When AgSc2AsSe2 in I-4m2 is calculated with PET-OMAD-S (machine-learned potential), the shear modulus (Hill average) is 6.92 GPa, the Young's modulus (Hill average) is 19.94 GPa, the elastic constant C11 is 74.10 GPa, the elastic constant C12 is 51.69 GPa, the elastic constant C13 is 53.15 GPa and the elastic constant C33 is 57.35 GPa.

When PtAl7 in P2/m is calculated with MACE-MPA-0 (machine-learned potential), the shear modulus (Hill average) is 26.90 GPa, the Young's modulus (Hill average) is 73.91 GPa, the Poisson's ratio (Hill average) is 0.373, the longitudinal speed of sound in a polycrystal is 5.139 km/s, the transverse speed of sound in a polycrystal is 2.309 km/s and the elastic Debye temperature is 309.1 K.

When ordered Ga0.5Al0.5P in P2/m is calculated with PET-OMAD-S (machine-learned potential), the shear modulus (Hill average) is 39.00 GPa, the Young's modulus (Hill average) is 99.51 GPa, the Poisson's ratio (Hill average) is 0.276, the Vickers hardness (empirical estimate) is 5.890 GPa, the longitudinal speed of sound in a polycrystal is 6.269 km/s and the transverse speed of sound in a polycrystal is 3.489 km/s.

When HfMn2Cu2Zn in Imm2 is calculated with MACE-MPA-0 (machine-learned potential), the shear modulus (Hill average) is 54.75 GPa, the Young's modulus (Hill average) is 143.9 GPa, the highest zone-centre vibration of the computed cell is 298.9 cm⁻¹, the Poisson's ratio (Hill average) is 0.314, the longitudinal speed of sound in a polycrystal is 4.566 km/s and the transverse speed of sound in a polycrystal is 2.378 km/s.

When TiZrAg in I4mm is calculated with PET-OMat-S (machine-learned potential), the shear modulus (Hill average) is 39.02 GPa, the Young's modulus (Hill average) is 103.5 GPa, the elastic constant C11 is 161.1 GPa, the elastic constant C12 is 42.00 GPa, the elastic constant C13 is 89.81 GPa and the elastic constant C33 is 130.5 GPa.

When MgCdZnO3 in P3m1 is calculated with DFT (PBEsol), the shear modulus (Hill average) is 28.81 GPa, the Young's modulus (Hill average) is 79.98 GPa, the elastic constant C11 is 164.7 GPa, the elastic constant C12 is 90.17 GPa and the elastic constant C13 is 87.62 GPa.

When TaNb3Mo4 in Pmmm is calculated with PET-OMat-S (machine-learned potential), the shear modulus (Hill average) is 56.47 GPa, the Young's modulus (Hill average) is 155.7 GPa, the Poisson's ratio (Hill average) is 0.379, the longitudinal speed of sound in a polycrystal is 5.288 km/s, the transverse speed of sound in a polycrystal is 2.336 km/s and the elastic Debye temperature is 305.8 K.

We ran PET-OMAD-S (machine-learned potential) on CuHg2AlSe4 in I-42m and found that its shear modulus (Hill average) is 18.77 GPa, its Young's modulus (Hill average) is 50.89 GPa, its elastic constant C11 is 72.48 GPa, its elastic constant C12 is 50.29 GPa, its elastic constant C13 is 51.80 GPa and its elastic constant C33 is 75.81 GPa.

When CaAu4P2 in R-3m is calculated with MACE-MPA-0 (machine-learned potential), the shear modulus (Hill average) is 6.04 GPa, the Young's modulus (Hill average) is 17.55 GPa, the elastic constant C11 is 66.81 GPa, the elastic constant C12 is 55.93 GPa, the elastic constant C13 is 61.11 GPa and the elastic constant C33 is 78.08 GPa.

When ordered Sc0.75Ga0.25N in Pmmm is calculated with PET-OMAD-S (machine-learned potential), the shear modulus (Hill average) is 140.5 GPa, the Young's modulus (Hill average) is 341.7 GPa, the Poisson's ratio (Hill average) is 0.216, the longitudinal speed of sound in a polycrystal is 8.779 km/s, the transverse speed of sound in a polycrystal is 5.285 km/s and the elastic Debye temperature is 788.4 K.

We ran DFT (PBEsol) on Sc5InN6 in P-3m1 and found that its shear modulus (Hill average) is 143.1 GPa, its Young's modulus (Hill average) is 349.2 GPa, its elastic constant C11 is 418.9 GPa, its elastic constant C12 is 108.4 GPa and its elastic constant C13 is 101.2 GPa.

When CsSnAlF6 in P1 is calculated with PET-MAD-S 1.6+D3(BJ) (machine-learned potential), the shear modulus (Hill average) is 12.54 GPa, the Young's modulus (Hill average) is 32.48 GPa, the Poisson's ratio (Hill average) is 0.295, the longitudinal speed of sound in a polycrystal is 3.191 km/s, the transverse speed of sound in a polycrystal is 1.720 km/s and the elastic Debye temperature is 221.9 K.

We ran DFT (PBEsol) on CuSiSbS in R3m and found that its shear modulus (Hill average) is 35.93 GPa, its Young's modulus (Hill average) is 92.09 GPa, its elastic constant C11 is 129.7 GPa, its elastic constant C12 is 46.52 GPa and its elastic constant C13 is 33.10 GPa.

We ran PET-OMAD-S (machine-learned potential) on AlSc2Ga2N5 in R-3m and found that its shear modulus (Hill average) is 131.9 GPa, its Young's modulus (Hill average) is 329.4 GPa, its elastic constant C11 is 433.7 GPa, its elastic constant C12 is 123.9 GPa, its elastic constant C13 is 96.26 GPa and its elastic constant C33 is 468.2 GPa.

We ran PET-OMAD-S+D3(BJ) (machine-learned potential) on Ga7P2As3Sb2 in R3m and found that its shear modulus (Hill average) is 35.42 GPa, its Young's modulus (Hill average) is 90.50 GPa, its elastic constant C11 is 119.8 GPa, its elastic constant C12 is 43.36 GPa, its elastic constant C13 is 36.89 GPa and its elastic constant C33 is 136.4 GPa.

We ran PET-MAD-S 1.6 (machine-learned potential) on Ba2PdH4 in I4/mmm and found that its shear modulus (Hill average) is 10.82 GPa, its Young's modulus (Hill average) is 29.02 GPa, its elastic constant C11 is 72.75 GPa, its elastic constant C12 is 9.90 GPa, its elastic constant C13 is 15.05 GPa and its elastic constant C33 is 50.15 GPa.